crystal, space group, theory, bulk electronic density of states at EF [states/(eV atom)]
Ru2 Si1, "Pnma, orthorhombic", r²SCAN, 0.721
rhodium aluminide, "Pm-3m, cubic", r²SCAN, 0.217
titanium aluminide, "P4/mmm, tetragonal", RPBE on rescaled r2SCAN geometries, 0.905
ruthenium, "P63/mmc, hexagonal", r²SCAN, 0.771